Calculated properties

* dissociation of an isolated GeH2I2 molecule into GeH2I and I⁻ upon capture of a free electron: CCSD(T)//ωB97X-D3(BJ) (remark: not checked against measurements) 0 K thermochemical limit for the reaction -0.27 eV
* CH2CH* + O* → C2H2* + OH* on Ru(10-15): r2SCAN+rVV10//rev-vdW-DF2 (remark: the same calculation in rev-vdW-DF2 missed its lab check) ΔE‡ from the separately adsorbed reactants 1.41 eV
* gas-phase reaction BiPh3 + H2O → BiPh2(OH) + C6H6: transition-state theory on ωB97M-V//PBE0-D3(BJ) (remark: not checked against measurements; the barrier from the reactants' complex may be much higher) log10 of the rate per molecule in s⁻¹ at a co-reactant partial pressure of 100 Pa and 200 °C -13.0, log10 of the rate per molecule in s⁻¹ at a co-reactant partial pressure of 100 Pa and 300 °C -10.3, log10 of the rate per molecule in s⁻¹ at a co-reactant partial pressure of 100 Pa and 400 °C -8.4
* tetragonal (P42/nmc) HfO2 with Ti on 6.25% of the cation sites, clamped to the polar phase's (111) plane at +3% biaxial strain, in its own lowest orientation, one quasi-random Hf30Ti2O64 cell: r2SCAN+rVV10 (remark: the tetragonal cell is distorted, and is tetragonal only on average) volumetric mass density 10.005 g/cc, effective polar phonon frequency ω_eff 228 cm⁻¹
* amorphous SiO2 with 4.1 OH per nm², reaction [C4H12NSi]* + Ru(PhEt)(Et-chd) → [C4H12NSi]Ru(PhEt)* + Et-chd (Ru(PhEt)(Et-chd) = (1-ethyl-1,4-cyclohexadiene)(ethylbenzene)ruthenium) at a full inhibitor layer of bis(dimethylamino)dimethylsilane (bound by SiMe2(NMe2)2 + H* → SiC4H12N* + C2H7N; 2.1 per nm²), 1.45 nm² cell: optB88-vdW//r2SCAN+rVV10 (remark: not checked against measurements; one patch of a glass that a learned potential made; the separated products may be too high; the slab has a lower form) energy of the separated products relative to the separated reactants 1.95 eV
* Hf3P2 (Pnma), r2SCAN structure, axes b < c < a: PBEsol + Boltzmann transport with a constant mean free path (remark: not checked against measurements) transverse ordinary magnetoresistance Δρ/ρ0 (three-axis mean, B × mean free path = 100 T·nm) 3.3 %, transverse ordinary magnetoresistance Δρ/ρ0 (three-axis mean, B × mean free path = 1000 T·nm) 63 %, three-axis-averaged longitudinal orbital magnetoresistance at Bλ = 100 T·nm 1.2 %, three-axis-averaged longitudinal orbital magnetoresistance at Bλ = 1000 T·nm 18 %
* first transition state for Ta–O bond cleavage in TaO(OH)2-OTaO(OH)2 (Ta2O5 cluster model) by HBr in water, 3 further explicit waters, etchant at 1 mol/L, its parts already together, a path on which the metal first binds the new group; at this point: Ta-Br forms: B3LYP-D4/C-PCM distance between the central Ta and the leaving O 2.077 Å, imaginary frequency magnitude 45 cm⁻¹, internuclear distance of the nascent Ta–Br bond 3.710 Å, ∠(incoming group···central atom–leaving group) 59 deg
* reaction C6H6* → CHCHCHCHCHCH* on Ni(111): harmonic transition-state theory on rev-vdW-DF2 (remark: this method missed its lab check on barriers) log10(kf/s⁻¹) at 200 °C 1.7, log10(kf/s⁻¹) at 300 °C 3.7, log10(kf/s⁻¹) at 400 °C 5.1, log10 of the reverse rate coefficient in s⁻¹ at 300 °C 10.7, log10 of the fraction of gas-phase collisions with the surface that lead to reaction at 300 °C 0.0
* amorphous HfO2 with 6.7 OH per nm², reaction O-H* + Hf(NMe2)4 → O-Hf(NMe2)3* + HNMe2 (Hf(NMe2)4 = tetrakis(dimethylamido)hafnium) at a full inhibitor layer of methanesulfonic acid (bound by MeSO3H + OH* → CH3SO3* + H2O; 4.2 per nm²), 1.19 nm² cell: ωB97M-V//r2SCAN+rVV10 (remark: not checked against measurements; a surface atom is drawn up, over an unknown barrier; from a constrained structure, not a true saddle; one patch of a glass that a learned potential made; the top may be a constrained point on the way into the layer) ΔETS (vs. separated reactants) 0.35 eV, transition-state destabilization by the inhibitor (positive if raised), inhibited minus uninhibited surface at their respective best sites 2.48 eV
* BH3/hydroxylated m-ZrO2(-111), bridging OH density 4.5 nm⁻², molecular adsorption, coverage 0.75 nm⁻²: r2SCAN+rVV10 (remark: not checked against measurements; a bond of the surface opens) adsorption energy with respect to 1/2 B2H6(g) -1.15 eV
* C15 TaV2 (Fd-3m), cell and coordinates from the r²SCAN meta-GGA: DFT-PBEsol average Fermi velocity 2.14 ×10⁵ m/s
* a bilayer of H-MoSTe (S-Mo-Te from the bottom) on MoSe2 in AbA CbC stacking, sites lettered from the bottom, anions in capitals, strained to a common lattice: optB86b-vdW (remark: not checked against measurements; sensitive to the choice of valence shells) ΔE_tot w.r.t. AbA BaB stacking 7.52 meV per unit cell, distance from the top atomic plane of the lower layer to the bottom atomic plane of the upper layer 3.067 Å
* Si3N4(0001) (β phase, NH2: 6.0 nm⁻², NH: 6.0 nm⁻²), Si atom (in Cl4H2NSi2; bonded to N, Cl and Si, and to N of the surface) of the adsorbed product of the step N-Si(SiCl3)Cl2* + NH3 → N-Si(SiCl3)Cl(NH2)* + HCl (earlier: Si2Cl6 binds at N-H and loses Cl as HCl; SiCl3 = trichlorosilyl), 0.67 nm⁻² coverage: HSE06 ΔSCF on r2SCAN+rVV10 geometries (remark: its lab check passed, but had no case like this; the product may have lower forms) binding energy Eb of the silicon 2p3/2 level with respect to the vacuum level of the surface without adsorbates (calibrated to one measured line) 105.85 eV, binding energy offset of the silicon 2p3/2 photoemission peak from the substrate's own peak 1.17 eV
* clean (110) surface of tungsten, reaction Mo(cht)(CO)3 → C10H7MoO3* + H* (by C-H scission; Mo(cht)(CO)3 = tricarbonyl(cycloheptatriene)molybdenum) at a full inhibitor layer of bis(dimethylamino)dimethylsilane (bound by SiMe2(NMe2)2 → SiC4H12N* + C2H6N*; 1.3 per nm²), less one molecule per cell,, slab cell with a surface area of 1.48 nm²: r2SCAN+rVV10 C–H distance of the forming or breaking bond in the activated complex 1.63 Å, H–W distance of the forming or breaking bond in the activated complex 1.79 Å, C–W distance of the forming or breaking bond in the activated complex 2.21 Å
* Au5Sr (P6/mmm), cell and coordinates from the r²SCAN meta-GGA: DFT-PBEsol ballistic conductance per unit area across the (0001) plane 0.687 ×10¹⁵ S/m², ballistic conductance per unit area across the (10-10) plane 0.438 ×10¹⁵ S/m², ballistic conductance per unit area across the (11-20) plane 0.453 ×10¹⁵ S/m², ballistic conductance per unit area across the (10-11) plane 0.621 ×10¹⁵ S/m²
* pair of neutral Li and V atoms in vacuum, most stable electronic state found: scalar-relativistic r2SCAN HOMO energy at 2.2 Å -3.35 eV
* bare (100) face of TiN, reaction [C5H4N]* + MoO2Cl2 → Cl* + [C5H4N]MoO2Cl* at a full inhibitor layer of pyridine (bound by pyridine → C5H4N* + ½ H2; 4.5 per nm²), less one molecule per cell,, slab cell with a surface area of 1.78 nm²: optB88-vdW//r2SCAN+rVV10 (remark: not checked against measurements; from a constrained structure, not a true saddle; the top may be a constrained point on the way into the layer) ΔETS (vs. separated reactants) -0.50 eV
* InGaZnO4 with an amorphous structure, O atom (bonded to 3 In; 3.21 Å from the defect) at an O vacancy holding one H (charge -1; as H on metal; the missing O was bonded to 1 In and 3 Ga; nearest metals Ga at 2.0 Å, Ga at 2.2 Å, Ga at 2.5 Å, In at 2.5 Å and In at 2.9 Å): DFT-r2SCAN (remark: such values missed their lab check; a learned potential made the glass; metals trap two of the electrons, and in HSE06 such forms are almost never as stable as charge +1) ¹⁷O quadrupole coupling C_Q (eQV_zz/h) 5.91 MHz, electric field gradient asymmetry parameter 0.38
* gas-phase reaction Ni(iPr-dad)2 → Ni(CH3CH(CH3)NCHCHNCHCH3)(iPr-dad) + CH3, iPr-dad: 1,4-diisopropyl-1,4-diazabutadiene: r2SCAN-D4//PBE0-D3(BJ) (remark: not checked against measurements; a ground state's spin is unsure) reaction enthalpy at 298 K 201.4 kJ/mol
* phosphosilicate glass with one P to eight Si (modelled as Si32P4O74), reaction P-O + HF → P-F + H-O of one molecule with one P-O bond, at one 1.57 Å bond picked as typical, with the attacked P bonded to 4 O, and the leaving O to 1 P and 1 Si at an angle of 132° to the bond: rev-vdW-DF2 on r2SCAN+rVV10 geometries (remark: barely checked against measurements; the glass is a bond-switching model; other bonds change too; probably about 0.2 eV too low, to judge by coupled cluster on molecules; the highest of 2 saddles; the H passes by way of another atom; a higher saddle may lie on the way) energy of the transition state with respect to the separated reactants (free molecule and glass) 0.95 eV, energy barrier relative to the most stable pre-reaction complex at the bond 1.13 eV
* amorphous In-Ga-Zn oxide (In:Ga:Zn = 2:2:1), O atom (bonded to 3 Ga at 1.84 to 1.96 Å), defect-free, quenched sample 1: LAK on r2SCAN geometries (remark: such values missed their lab check; a learned potential made the glass) ¹⁷O quadrupole coupling C_Q (eQV_zz/h) 4.75 MHz
* (2×1)-reconstructed Si(100) surface with one Si–OH and one Si–H per dimer, all Si–OH on the same side of the row, C atom (in C6H16HfN2; bonded to 3 H and C; one of 2 alike) of the adsorbed product of the step O-H* + O-Hf(NEtMe)3* → (O)2Hf(NEtMe)2* + HNEtMe (earlier: Hf(NEtMe)4 binds at O-H and loses NEtMe as HNEtMe), 0.85 nm⁻² coverage: PBEsol ΔSCF on r2SCAN+rVV10 geometries (remark: not checked against measurements; the product may have lower forms) C 1s XPS chemical shift with respect to C bonded to 3 H and one C in gaseous tetrakis(ethylmethylamido)hafnium -0.72 eV
* solid phase of Zr(C5H5)2Cl2, molecular solid crystallizing in P-1, primitive cell containing 4 formula units: r2SCAN-D4//rev-vdW-DF2 (remark: the same calculation in rev-vdW-DF2 missed its lab check on differences between like compounds) E_sub (no ZPE or thermal corrections) 98.5 kJ/mol, heat of sublimation at 298 K 93.2 kJ/mol, dispersion component (D4) of the static energy of sublimation 50.5 kJ/mol
* the gas-phase dissociative ionization e⁻ + InMe3(NMe3) → InMe2(NMe3)⁺ + CH3 + 2 e⁻: PBE0-D3(BJ)//ωB97X-D3(BJ) (remark: not checked against measurements) 0 K thermochemical limit for the reaction 7.64 eV